DFT results

Calculations on HfV2Ga4 (I4/mmm) with r²SCAN yield a volume of 15 Å³ per atom.
Calculations on GaVF3 (Pm-3m) with r2SCAN+U yield a volume of 14 Å³ per atom.
Calculations on C21H13N3O2 (P-1) with r2SCAN+rVV10 yield a volume of 9 Å³ per atom.
With r2SCAN+rVV10, we obtain for Ta3WS8 (Imm2) a volume of 19 Å³ per atom.
With r²SCAN, we obtain for LiTaSeS (P6_3mc) a volume of 17 Å³ per atom.
With r²SCAN, we obtain for Sc2PtIn8 (P4/mmm) a volume of 22 Å³ per atom.
Calculations on Hf3TiRh2 (P4mm) with r²SCAN yield a volume of 18 Å³ per atom.
Calculations on TiCoSi (P-62m) with r²SCAN yield a volume of 13 Å³ per atom.
With r2SCAN+rVV10, we obtain for KNaPb2As2 (P3m1) a volume of 30 Å³ per atom.
Calculations on Y2Cu2Si (C2/c) with r²SCAN yield a volume of 19 Å³ per atom.
With r2SCAN+rVV10, we obtain for Sc4PBr6 (Pbam) a volume of 28 Å³ per atom.
With r²SCAN, we obtain for Sr4ZnIn3 (P4/mmm) a volume of 33 Å³ per atom.
With r2SCAN+rVV10, we obtain for C19H13IN2O2 (P2_1) a volume of 10 Å³ per atom.
With r²SCAN, we obtain for YAgAu2Zn2 (P-3m1) a volume of 19 Å³ per atom.
With r²SCAN, we obtain for NiCu (Pmma) a volume of 11 Å³ per atom.
Calculations on Ba2GdAg5Se6 (C2/m) with r2SCAN+rVV10 yield a volume of 25 Å³ per atom.
Calculations on LaScRuSi2 (I-4m2) with r²SCAN yield a volume of 20 Å³ per atom.
With r2SCAN+rVV10, we obtain for FrLi3Te2 (C2/m) a volume of 30 Å³ per atom.
Calculations on Zr2NbRu3 (Cmmm) with r²SCAN yield a volume of 17 Å³ per atom.
Calculations on YZnAl (P6_3/mmc) with r²SCAN yield a volume of 21 Å³ per atom.
With r²SCAN, we obtain for Li2P2Se6 (C2/m) a volume of 24 Å³ per atom.
With r²SCAN, we obtain for ScPd9Ag2 (P4/mmm) a volume of 16 Å³ per atom.
With r2SCAN+U, we obtain for Co6OF11 (C2) a volume of 11 Å³ per atom.
Calculations on Ti5WAl2 (I4/mmm) with r²SCAN yield a volume of 16 Å³ per atom.